Q: What does the study of adsorption in BEEF-vdW (on RPBE's structures) give for the (31-2) face of Al4GaGeTi2 [C2/m, #12] (slab: large)?
A: The spread of the adsorption energy of H over BEEF-vdW's ensemble is 0.07 eV, the spread of the adsorption energy of N over BEEF-vdW's ensemble is 0.35 eV and the spread of the adsorption energy of H less that of N over BEEF-vdW's ensemble is 0.31 eV.

Q: What does the study of adsorption in BEEF-vdW (on RPBE's structures) give for the (100) face of CNTi2 [Fd-3m, #227]?
A: The spread of the adsorption energy of H over BEEF-vdW's ensemble is 0.11 eV.

Q: What does the study of adsorption in BEEF-vdW (on RPBE's structures) give for the (001) face of Nb4P5Si3 [P-42m, #111] (slab: large)?
A: The spread of the adsorption energy of H over BEEF-vdW's ensemble is 0.06 eV.

Q: What does the study of adsorption in BEEF-vdW (on RPBE's structures) give for the (001) face of As9SbTi2W3 [C2/m, #12] (slab: large)?
A: The spread of the adsorption energy of H over BEEF-vdW's ensemble is 0.12 eV, the spread of the adsorption energy of CO over BEEF-vdW's ensemble is 0.13 eV and the spread of the adsorption energy of H less that of CO over BEEF-vdW's ensemble is 0.11 eV.

Task: estimate the the study of adsorption in BEEF-vdW (on RPBE's structures) result for the (100) face of Cu2GeNi [Pmmn, #59] (slab: large).
Answer: spread of the adsorption energy of H over BEEF-vdW's ensemble 0.09 eV, spread of the adsorption energy of S over BEEF-vdW's ensemble 0.15 eV and spread of the adsorption energy of H less that of S over BEEF-vdW's ensemble 0.10 eV

Task: estimate the the study of adsorption in BEEF-vdW (on RPBE's structures) result for the (100) face of Al3Ge2Pt6Si [P2_1, #4] (slab: large).
Answer: spread of the adsorption energy of H over BEEF-vdW's ensemble 0.07 eV, spread of the adsorption energy of CO over BEEF-vdW's ensemble 0.13 eV and spread of the adsorption energy of H less that of CO over BEEF-vdW's ensemble 0.12 eV

Task: estimate the the study of adsorption in BEEF-vdW (on RPBE's structures) result for the (100) surface of ScWC2 [Fd-3m].
Answer: spread of the adsorption energy of H over BEEF-vdW's ensemble 0.12 eV

Task: estimate the the study of adsorption in BEEF-vdW (on RPBE's structures) result for the (001) face of Sb3Ti2Zn [P-4m2, #115] (slab: large).
Answer: spread of the adsorption energy of H over BEEF-vdW's ensemble 0.20 eV, spread of the adsorption energy of CH3 over BEEF-vdW's ensemble 0.13 eV and spread of the adsorption energy of H less that of CH3 over BEEF-vdW's ensemble 0.12 eV

Task: estimate the the study of adsorption in BEEF-vdW (on RPBE's structures) result for the (001) face of Ge34Sb5 [P-1, #2].
Answer: spread of the adsorption energy of H over BEEF-vdW's ensemble 0.13 eV, spread of the adsorption energy of OH over BEEF-vdW's ensemble 0.20 eV and spread of the adsorption energy of H less that of OH over BEEF-vdW's ensemble 0.10 eV

Q: What does the study of adsorption in BEEF-vdW (on RPBE's structures) give for the (0001) surface of Hf7Ti2Ge2N8 [P-6m2] (slab: large)?
A: The spread of the adsorption energy of H over BEEF-vdW's ensemble is 0.10 eV.

Task: estimate the the study of adsorption in BEEF-vdW (on RPBE's structures) result for the (001) face of BiNTi2 [Pmmn, #59] (slab: large).
Answer: spread of the adsorption energy of H over BEEF-vdW's ensemble 0.08 eV

Task: estimate the the study of adsorption in BEEF-vdW (on RPBE's structures) result for the (110) surface of B2 RuGa [Pm-3m] (slab: large).
Answer: spread of the adsorption energy of H over BEEF-vdW's ensemble 0.08 eV

Task: estimate the the study of adsorption in BEEF-vdW (on RPBE's structures) result for the (001) surface of YPt5As [P4/mmm].
Answer: spread of the adsorption energy of H over BEEF-vdW's ensemble 0.11 eV, spread of the adsorption energy of O over BEEF-vdW's ensemble 0.10 eV and spread of the adsorption energy of H less that of O over BEEF-vdW's ensemble 0.10 eV

Q: What does the study of adsorption in BEEF-vdW (on RPBE's structures) give for the (113) face of Al2Ga6Ti3Zn [P4/mmm, #123] (slab: large)?
A: The spread of the adsorption energy of H over BEEF-vdW's ensemble is 0.06 eV, the spread of the adsorption energy of N over BEEF-vdW's ensemble is 0.34 eV and the spread of the adsorption energy of H less that of N over BEEF-vdW's ensemble is 0.32 eV.

Task: estimate the the study of adsorption in BEEF-vdW (on RPBE's structures) result for the (111) face of AsCu3Te4 [P-43m, #215] (slab: large).
Answer: spread of the adsorption energy of H over BEEF-vdW's ensemble 0.07 eV, spread of the adsorption energy of CO over BEEF-vdW's ensemble 0.13 eV and spread of the adsorption energy of H less that of CO over BEEF-vdW's ensemble 0.14 eV

Q: What does the study of adsorption in BEEF-vdW (on RPBE's structures) give for the (211) surface of Mg2Cu [I4/mcm] (slab: large)?
A: The spread of the adsorption energy of H over BEEF-vdW's ensemble is 0.07 eV.

Q: What does the study of adsorption in BEEF-vdW (on RPBE's structures) give for the (001) face of Hf2Pt2Ru4Zr3 [I4/mmm, #139] (slab: large)?
A: The spread of the adsorption energy of H over BEEF-vdW's ensemble is 0.10 eV, the spread of the adsorption energy of OH over BEEF-vdW's ensemble is 0.11 eV and the spread of the adsorption energy of H less that of OH over BEEF-vdW's ensemble is 0.09 eV.

Task: estimate the the study of adsorption in BEEF-vdW (on RPBE's structures) result for the (10-14) face of C2TaTi [R-3m, #166] (slab: large).
Answer: spread of the adsorption energy of H over BEEF-vdW's ensemble 0.10 eV

Task: estimate the the study of adsorption in BEEF-vdW (on RPBE's structures) result for the (001) surface of Ta3W4C3 [I4/mmm] (slab: large).
Answer: spread of the adsorption energy of H over BEEF-vdW's ensemble 0.09 eV

Q: What does the study of adsorption in BEEF-vdW (on RPBE's structures) give for the (100) surface of Pt4AlGe2Si [P21] (slab: large)?
A: The spread of the adsorption energy of H over BEEF-vdW's ensemble is 0.07 eV, the spread of the adsorption energy of CO over BEEF-vdW's ensemble is 0.14 eV and the spread of the adsorption energy of H less that of CO over BEEF-vdW's ensemble is 0.12 eV.

Q: What does the study of adsorption in BEEF-vdW (on RPBE's structures) give for the (100) face of Pt12Si5 [P4/n, #85]?
A: The spread of the adsorption energy of H over BEEF-vdW's ensemble is 0.09 eV, the spread of the adsorption energy of CO over BEEF-vdW's ensemble is 0.18 eV and the spread of the adsorption energy of H less that of CO over BEEF-vdW's ensemble is 0.11 eV.

Q: What does the study of adsorption in BEEF-vdW (on RPBE's structures) give for the (100) face of Ge3LaNi [I4mm, #107]?
A: The spread of the adsorption energy of H over BEEF-vdW's ensemble is 0.07 eV, the spread of the adsorption energy of CH3 over BEEF-vdW's ensemble is 0.14 eV and the spread of the adsorption energy of H less that of CH3 over BEEF-vdW's ensemble is 0.10 eV.

Task: estimate the the study of adsorption in BEEF-vdW (on RPBE's structures) result for the (10-14) face of PSSc2 [R-3m, #166] (slab: large).
Answer: spread of the adsorption energy of H over BEEF-vdW's ensemble 0.23 eV, spread of the adsorption energy of CO over BEEF-vdW's ensemble 0.15 eV and spread of the adsorption energy of H less that of CO over BEEF-vdW's ensemble 0.14 eV

Task: estimate the the study of adsorption in BEEF-vdW (on RPBE's structures) result for the (112) face of lanthanum platinum borocarbide [I4/mmm, #139].
Answer: spread of the adsorption energy of H over BEEF-vdW's ensemble 0.11 eV, spread of the adsorption energy of CH3 over BEEF-vdW's ensemble 0.17 eV and spread of the adsorption energy of H less that of CH3 over BEEF-vdW's ensemble 0.24 eV